Calculated properties

Q: What does DFT (PBEsol) give for a (001) slab of vaesite (NiS2) (5.5 Å film)?
A: The near-Fermi-level density of states (DOS, window half-width ≈ 0.2 eV) is 0.505 states/eV per atom.

Task: estimate the DFT (PBEsol) result for a (10-10) slab of wurtzite BeO (9.3 Å film).
Answer: E_vac − E_VBM 7.11 eV

Task: estimate the MACE-MPA-0 (machine-learned potential) result for Lu2TaNbO8 (No. 3).
Answer: bulk modulus 121 GPa

Q: What does PET-MAD-S 1.6 (machine-learned potential) give for HfTaSi (No. 62)?
A: The cell volume per atom is 17.4 Å3/atom.

Q: What does DFT (PBEsol) give for Ti2Mo3 (No. 12)?
A: The minimum distance between any two atoms is 2.654 Å.

Q: What does rev-vdW-DF2 give for a sheet of PtTe (R-3m) (2 layers)?
A: The work function is 4.78 eV.

Task: estimate the DFT (PBEsol) result for TlGaTeSe (Ima2).
Answer: formation energy per atom -0.42 eV atom⁻¹

Q: What does r2SCAN meta-GGA give for a (100) slab of CoCu2 (No. 12) (12.2 Å film)?
A: The near-Fermi-level density of states (DOS, window half-width ≈ 0.2 eV) is 0.612 states/eV per atom, the electron spin polarization in an energy window around EF is -50.76 % and the maximum atom-resolved spin moment is 1.940 μB.

Q: What does DFT (PBEsol) give for a P-for-Ge substitution (PGe) in GeSi5 (No. 164) (1 in 8) (remark: doubtful)?
A: The M_tot per cell is 0.320 μB and the maximum atom-resolved spin moment is 0.014 μB.

Task: estimate the revTPSS result for PtNi3Si4 (No. 146).
Answer: near-Fermi-level density of states (DOS, window half-width ≈ 0.4 eV) 0.381 states/eV per atom

Q: What does DFT (PBEsol) give for the (001) surface of rutile GeO2 (P42/mnm) (5.8 Å film)?
A: The E_vac − E_VBM is 8.20 eV.

Task: estimate the DFT (PBE) result for Ba2SrPt3Sb3 (No. 155).
Answer: near-Fermi-level density of states (DOS, window half-width ≈ 0.4 eV) 0.566 states/eV per atom, G_Hill 20.42 GPa, Young's modulus (Voigt–Reuss–Hill average) 54.79 GPa, highest zone-center phonon frequency of the computed cell 184.2 cm⁻¹, ν (Hill average) 0.342 and longitudinal sound velocity vl (polycrystalline) 3.246 km/s

Q: What does MACE-MPA-0 (machine-learned potential) give for BaSrRuO4 (I4mm)?
A: The minimum optical phonon frequency ω_min at the Γ point (imaginary modes negative) is 88.68 cm⁻¹.

Q: What does DFT-LDA give for Bi2Sb2SeS3Te2 (No. 6)?
A: The formation energy per atom is -0.22 eV atom⁻¹.

Task: estimate the PET-MAD-S 1.6 (machine-learned potential) result for the (11-20) surface of SrCd2Sb2 (P-3m1) (9.4 Å film).
Answer: E_surf 0.56 J/m^2

Task: estimate the DFT-LDA result for a (010) slab of La2CdSi (No. 38) (4.5 Å film).
Answer: work function 2.98 eV

Q: What does MACE-MPA-0 (machine-learned potential) give for HfGeZrTiO8 (No. 3)?
A: The G_Hill is 45.86 GPa, the Young's modulus (Voigt–Reuss–Hill average) is 126.1 GPa, the highest zone-center phonon frequency of the computed cell is 771.1 cm⁻¹, the ν (Hill average) is 0.375, the longitudinal sound velocity vl (polycrystalline) is 6.425 km/s and the shear sound speed (polycrystalline) is 2.873 km/s.

Q: What does PET-OMat-S (machine-learned potential) give for PbSnSSe (R3m)?
A: The stiffness matrix element C44 is 14.06 GPa, the ν (Hill average) is 0.327, the longitudinal sound velocity vl (polycrystalline) is 2.947 km/s, the shear sound speed (polycrystalline) is 1.495 km/s and the Debye temperature from elastic constants is 165.2 K.

Task: estimate the LDA (VWN) result for B2 GaCo (No. 221).
Answer: calculated band gap 0.00 eV

Task: estimate the HSE06 hybrid DFT result for MgCd2C3N6 (No. 12).
Answer: calculated band gap 3.78 eV

Q: What does DFT (PBE) give for a Sn-for-In substitution (SnIn) in InGaS3 (No. 161) (1 in 6)?
A: The lattice parameter a is 6.457 Å, the unit cell dimension c is 17.43 Å, the ⟨dNN⟩ (dopant site, 6-fold coordination) is 2.643 Å and the change in average atomic volume is 1.178 %.

Task: estimate the DFT (PBEsol) result for the (001) surface of MgZnO2 (I41/amd) (10.6 Å film).
Answer: conduction band minimum below the vacuum level 3.15 eV

Q: What does r2SCAN meta-GGA give for a (001)-oriented slab of Cu3Al2 (about 8 Å thick ({210} on the underlying cubic axes))?
A: The work function is 4.37 eV.

Task: estimate the DFT (PBEsol) result for a (110) slab of Mn2CoNi (No. 123) (4.0 Å film).
Answer: average nearest-neighbor distance 2.377 Å, vertical distance between the film's topmost and bottommost nuclei 2.100 Å and minimum distance between any two atoms 2.370 Å

Task: estimate the HSE06 hybrid DFT result for a (100)-oriented slab of MnP (about 8 Å thick, with Te for the outermost P).
Answer: calculated band gap 0.00 eV

Task: estimate the r2SCAN+rVV10 result for NbMoW2S3Se5 (No. 6).
Answer: calculated band gap 0.00 eV

Task: estimate the RPBE result for TiIn3O6 (No. 146) (remark: doubtful).
Answer: near-Fermi-level density of states (DOS, window half-width ≈ 0.4 eV) 0.287 states/eV per atom and electron spin polarization in an energy window around EF 44.45 %

Task: estimate the PBE+D3(BJ) result for a sheet of BiAsSeTe2 (R3m) (2 layers).
Answer: cleavage energy 0.48 J/m^2

Q: What does DFT (PBEsol) give for RuCoIrNiSi8 (No. 10) (remark: doubtful: it includes the strain energy of another functional's geometry)?
A: The ΔE_mix vs. P2/m RuCo2NiSi8 and P2/m RuIr2NiSi8 is -3.362 meV per atom.

Task: estimate the DFT-LDA result for WC-type VN (remark: doubtful).
Answer: near-Fermi-level density of states (DOS, window half-width ≈ 0.2 eV) 0.161 states/eV per atom

Q: What does r2SCAN meta-GGA give for Ti3Ag (No. 44) (remark: doubtful: it includes the strain energy of another functional's geometry)?
A: The formation energy per atom is 0.10 eV atom⁻¹.

Q: What does DFT (PBE) give for a (001) slab of rutile WO2 (No. 136) (4.1 Å film)?
A: The average nearest-neighbor distance is 1.962 Å, the vertical distance between the film's topmost and bottommost nuclei is 2.567 Å and the minimum distance between any two atoms is 1.957 Å.